{"formula": "gas-phase reaction MoOCl4 + SiH3OSiOSiH3 → MoO(SiCl(OSiH3)2)Cl3", "case": "second reactant: a molecular model of a twofold Si, which is a silylene; surface modeled: silica", "xc": "transition-state theory with Eckart tunneling on ωB97M-V//ωB97X-D3(BJ)", "remark": "not checked against measurements; overstated, as the saddle lies below the reactants", "log10 k at 100 °C (high-pressure limit, k in cm³ molecule⁻¹ s⁻¹)": -9.6, "log10 k at 200 °C (high-pressure limit, k in cm³ molecule⁻¹ s⁻¹)": -9.9, "log10 k at 300 °C (high-pressure limit, k in cm³ molecule⁻¹ s⁻¹)": -10.6, "log10 k at 400 °C (high-pressure limit, k in cm³ molecule⁻¹ s⁻¹)": -11.1}
{"formula": "gas-phase formation of SiH3CH3 and CH4 from SiH2(CH3)2 and H2 by protonolysis", "xc": "transition-state theory with Eckart tunneling on CCSD(T)//ωB97X-D3(BJ)", "remark": "the same calculation in ωB97M-V missed its lab check on rates", "log10 k at 100 °C (high-pressure limit, k in cm³ molecule⁻¹ s⁻¹)": -54.0, "log10 k at 200 °C (high-pressure limit, k in cm³ molecule⁻¹ s⁻¹)": -45.4, "log10 k at 300 °C (high-pressure limit, k in cm³ molecule⁻¹ s⁻¹)": -39.6, "log10 k at 400 °C (high-pressure limit, k in cm³ molecule⁻¹ s⁻¹)": -35.5}
{"formula": "protolytic cleavage of a ligand from WBr5 by (CH3)2NNH2 yielding W(CH3N(CH3)NH)Br4 and HBr in the gas phase", "xc": "transition-state theory with Eckart tunneling on PW6B95-D3(BJ)//ωB97X-D3(BJ)", "remark": "the same calculation in ωB97M-V missed its lab check on rates; overstated, as the saddle lies below the reactants; strong spin-orbit coupling is left out", "log10 k at 100 °C (high-pressure limit, k in cm³ molecule⁻¹ s⁻¹)": -13.0, "log10 k at 200 °C (high-pressure limit, k in cm³ molecule⁻¹ s⁻¹)": -13.7, "log10 k at 300 °C (high-pressure limit, k in cm³ molecule⁻¹ s⁻¹)": -14.1, "log10 k at 400 °C (high-pressure limit, k in cm³ molecule⁻¹ s⁻¹)": -14.3}
{"formula": "exchange reaction WH(O)Cl3(g) + SiH4(g) → WH2(O)Cl2(g) + SiH3Cl(g)", "xc": "transition-state theory with Eckart tunneling on PW6B95-D3(BJ)//ωB97X-D3(BJ) (ωB97X-V for some structures)", "remark": "not checked against measurements; part of the path wasn't followed, so the barrier may be higher", "log10 k at 100 °C (high-pressure limit, k in cm³ molecule⁻¹ s⁻¹)": -23.1, "log10 k at 200 °C (high-pressure limit, k in cm³ molecule⁻¹ s⁻¹)": -21.1, "log10 k at 300 °C (high-pressure limit, k in cm³ molecule⁻¹ s⁻¹)": -19.8, "log10 k at 400 °C (high-pressure limit, k in cm³ molecule⁻¹ s⁻¹)": -18.8}
{"formula": "gas-phase protolysis of Ir(hfac)(CO)2 by HI to IrI(CO)2 + H(hfac)", "case": "Hhfac: hexafluoroacetylacetone (enol), hfac: hexafluoroacetylacetonate", "xc": "transition-state theory with Eckart tunneling on ωB97M-V//ωB97X-D3(BJ)", "remark": "this method missed its lab check on rates; a far lower saddle may exist", "log10 k at 100 °C (high-pressure limit, k in cm³ molecule⁻¹ s⁻¹)": -18.9, "log10 k at 200 °C (high-pressure limit, k in cm³ molecule⁻¹ s⁻¹)": -17.9, "log10 k at 300 °C (high-pressure limit, k in cm³ molecule⁻¹ s⁻¹)": -17.2, "log10 k at 400 °C (high-pressure limit, k in cm³ molecule⁻¹ s⁻¹)": -16.7}
{"formula": "gas-phase ligand exchange AlH(CH3)2 + (CH3)2NNH2 → AlH(CH3N(CH3)NH)(CH3) + CH4", "xc": "transition-state theory with Eckart tunneling on r²SCAN-D4//ωB97X-D3(BJ)", "remark": "the same calculation in ωB97M-V missed its lab check on rates", "log10 k at 100 °C (high-pressure limit, k in cm³ molecule⁻¹ s⁻¹)": -14.7, "log10 k at 200 °C (high-pressure limit, k in cm³ molecule⁻¹ s⁻¹)": -14.9, "log10 k at 300 °C (high-pressure limit, k in cm³ molecule⁻¹ s⁻¹)": -14.9, "log10 k at 400 °C (high-pressure limit, k in cm³ molecule⁻¹ s⁻¹)": -14.9}
{"formula": "gas-phase CH4 activation by MoI4 through oxidative addition to yield MoH(CH3)I4", "xc": "transition-state theory with Eckart tunneling on PW6B95-D3(BJ)//ωB97X-D3(BJ)", "remark": "the same calculation in ωB97M-V missed its lab check on rates; needs a change of spin, so may be far slower; may be far slower at low pressure; a path in another spin may be far faster", "log10 of the singlet-channel high-pressure limiting rate coefficient in cm³ molecule⁻¹ s⁻¹ at 100 °C": -41.8, "log10 of the singlet-channel high-pressure limiting rate coefficient in cm³ molecule⁻¹ s⁻¹ at 200 °C": -35.6, "log10 of the singlet-channel high-pressure limiting rate coefficient in cm³ molecule⁻¹ s⁻¹ at 300 °C": -31.6, "log10 of the singlet-channel high-pressure limiting rate coefficient in cm³ molecule⁻¹ s⁻¹ at 400 °C": -28.7}
{"formula": "the gas-phase ligand exchange Sc(Me-amd)3 + BH3 → ScH(Me-amd)2 + BH2N(C(CH3)(NCH3))(CH3)", "case": "Me-amd: N,N'-dimethylacetamidinate", "xc": "transition-state theory with Eckart tunneling on r²SCAN-D4//ωB97X-D3(BJ)", "remark": "not checked against measurements; a lower saddle may exist; overstated, as the saddle lies below the reactants; the pair may be trapped as a complex", "log10 k at 100 °C (high-pressure limit, k in cm³ molecule⁻¹ s⁻¹)": -15.8, "log10 k at 200 °C (high-pressure limit, k in cm³ molecule⁻¹ s⁻¹)": -15.3, "log10 k at 300 °C (high-pressure limit, k in cm³ molecule⁻¹ s⁻¹)": -15.0, "log10 k at 400 °C (high-pressure limit, k in cm³ molecule⁻¹ s⁻¹)": -14.8}
{"formula": "gas-phase protolysis W((CH3)3CN)2(N(CH3)2)2 + N2H4 → W((CH3)3CN)2(N(CH3)2)(NH2NH) + HN(CH3)2", "xc": "transition-state theory with Eckart tunneling on ωB97M-V//ωB97X-D3(BJ)", "remark": "this method missed its lab check on rates", "log10 k at 100 °C (high-pressure limit, k in cm³ molecule⁻¹ s⁻¹)": -20.8, "log10 k at 200 °C (high-pressure limit, k in cm³ molecule⁻¹ s⁻¹)": -19.8, "log10 k at 300 °C (high-pressure limit, k in cm³ molecule⁻¹ s⁻¹)": -19.0, "log10 k at 400 °C (high-pressure limit, k in cm³ molecule⁻¹ s⁻¹)": -18.5}
{"formula": "the gas-phase protolysis MoO(OH)3Cl + H2O → MoO(OH)4 + HCl", "xc": "transition-state theory with Eckart tunneling on r²SCAN-D4//ωB97X-D3(BJ)", "remark": "the same calculation in ωB97M-V missed its lab check on rates", "log10 k at 100 °C (high-pressure limit, k in cm³ molecule⁻¹ s⁻¹)": -14.1, "log10 k at 200 °C (high-pressure limit, k in cm³ molecule⁻¹ s⁻¹)": -13.6, "log10 k at 300 °C (high-pressure limit, k in cm³ molecule⁻¹ s⁻¹)": -13.5, "log10 k at 400 °C (high-pressure limit, k in cm³ molecule⁻¹ s⁻¹)": -13.5}
{"formula": "the gas-phase oxidative addition Ru(C6H6) + HF → RuH(C6H6)F", "xc": "transition-state theory with Eckart tunneling on CCSD(T)//ωB97X-D3(BJ) (ωB97X-V for some structures)", "remark": "the same calculation in ωB97M-V missed its lab check on rates; needs a change of spin, so may be far slower; may be far slower at low pressure; a path in another spin may be far faster; its basis overbinds saddles with such heavy atoms, so the barrier is probably too low", "log10 of the high-pressure-limit rate constant (cm³ molecule⁻¹ s⁻¹) for the triplet pathway at 100 °C": -15.8, "log10 of the high-pressure-limit rate constant (cm³ molecule⁻¹ s⁻¹) for the triplet pathway at 200 °C": -14.8, "log10 of the high-pressure-limit rate constant (cm³ molecule⁻¹ s⁻¹) for the triplet pathway at 300 °C": -14.1, "log10 of the high-pressure-limit rate constant (cm³ molecule⁻¹ s⁻¹) for the triplet pathway at 400 °C": -13.6}
{"formula": "gas-phase protolysis PtH(CH3)2Cp + H2 → PtH2(CH3)Cp + CH4", "xc": "transition-state theory with Eckart tunneling on PW6B95-D3(BJ)//ωB97X-D3(BJ)", "remark": "the same calculation in ωB97M-V missed its lab check on rates; part of the path wasn't followed, so the barrier may be higher", "log10 k at 100 °C (high-pressure limit, k in cm³ molecule⁻¹ s⁻¹)": -39.6, "log10 k at 200 °C (high-pressure limit, k in cm³ molecule⁻¹ s⁻¹)": -33.8, "log10 k at 300 °C (high-pressure limit, k in cm³ molecule⁻¹ s⁻¹)": -30.0, "log10 k at 400 °C (high-pressure limit, k in cm³ molecule⁻¹ s⁻¹)": -27.3}
{"formula": "abstraction reaction Al(C2H5)3 + Br → Al(C2H4)(C2H5)2 + HBr in the gas phase", "xc": "transition-state theory with Eckart tunneling on r²SCAN-D4//ωB97X-D3(BJ)", "remark": "overstated, as the saddle lies below the reactants; the pair may be trapped as a complex", "log10 k at 100 °C (high-pressure limit, k in cm³ molecule⁻¹ s⁻¹)": -9.5, "log10 k at 200 °C (high-pressure limit, k in cm³ molecule⁻¹ s⁻¹)": -9.5, "log10 k at 300 °C (high-pressure limit, k in cm³ molecule⁻¹ s⁻¹)": -9.6, "log10 k at 400 °C (high-pressure limit, k in cm³ molecule⁻¹ s⁻¹)": -9.7}
{"formula": "the gas-phase protolysis Nb(OH)2F3 + H2O → Nb(OH)3F2 + HF", "xc": "transition-state theory with Eckart tunneling on r²SCAN-D4//ωB97X-D3(BJ)", "remark": "the same calculation in ωB97M-V missed its lab check on rates; a lower saddle may exist", "log10 k at 100 °C (high-pressure limit, k in cm³ molecule⁻¹ s⁻¹)": -15.2, "log10 k at 200 °C (high-pressure limit, k in cm³ molecule⁻¹ s⁻¹)": -14.3, "log10 k at 300 °C (high-pressure limit, k in cm³ molecule⁻¹ s⁻¹)": -14.0, "log10 k at 400 °C (high-pressure limit, k in cm³ molecule⁻¹ s⁻¹)": -13.9}
{"formula": "gas-phase formation of Hf(CH3O)(OH)3 and CH3OH from Hf(CH3O)2(OH)2 and H2O by protonolysis", "xc": "transition-state theory with Eckart tunneling on CCSD(T)//ωB97X-D3(BJ)", "remark": "the same calculation in ωB97M-V missed its lab check on rates; overstated, as the saddle lies below the reactants; its basis overbinds saddles with such heavy atoms, so the barrier is probably too low", "log10 k at 100 °C (high-pressure limit, k in cm³ molecule⁻¹ s⁻¹)": -13.4, "log10 k at 200 °C (high-pressure limit, k in cm³ molecule⁻¹ s⁻¹)": -13.5, "log10 k at 300 °C (high-pressure limit, k in cm³ molecule⁻¹ s⁻¹)": -13.6, "log10 k at 400 °C (high-pressure limit, k in cm³ molecule⁻¹ s⁻¹)": -13.6}
{"formula": "the gas-phase ligand exchange SiCl(CH3)3 + SiCl(CH3)3 → SiCl2(CH3)2 + Si(CH3)4", "xc": "transition-state theory with Eckart tunneling on r²SCAN-D4//ωB97X-D3(BJ)", "remark": "not checked against measurements; one step's saddle wasn't found in DFT", "log10 k at 100 °C (high-pressure limit, k in cm³ molecule⁻¹ s⁻¹)": -46.4, "log10 k at 200 °C (high-pressure limit, k in cm³ molecule⁻¹ s⁻¹)": -39.9, "log10 k at 300 °C (high-pressure limit, k in cm³ molecule⁻¹ s⁻¹)": -35.6, "log10 k at 400 °C (high-pressure limit, k in cm³ molecule⁻¹ s⁻¹)": -32.6}